Calculated properties

Calculations on Mg14AlCrO16 in Pmmm with r2SCAN+U shifted to the HSE06 gap yield a calculated offset of the absorption onset above the band gap of 0.20 eV, a direct absorption edge (α = 10 μm⁻¹) of 5.40 eV, an α_direct at λ = 589 nm of 2.1 per μm and an ideal solar conversion efficiency of a 0.5 micron thick PV cell without phonon-assisted absorption of 21.3 %.
With r2SCAN+rVV10 shifted to the HSE06 gap, we obtain for Cs2In2Bi2O in No. 12 a calculated offset of the absorption onset above the band gap of 0.13 eV, a direct absorption edge (α = 10 μm⁻¹) of 1.81 eV, an α_direct at λ = 589 nm of 22 per μm and an ideal solar conversion efficiency of a 0.5 micron thick PV cell without phonon-assisted absorption of 25.5 %.